Simulation summary

r2SCAN with HSE06 band edges predicts that the calcium vacancy (V_Ca) in orthorhombic Ca2Ge (growth environment most conducive to this defect, lattice site 4c (0.02, 0.25, 0.18)) has a formation energy with Fermi level at valence band top (charge 0) of 1.80 eV, a formation energy with Fermi level at valence band top (charge -1) of 1.81 eV and a formation energy with Fermi level at valence band top (charge -2) of 1.84 eV.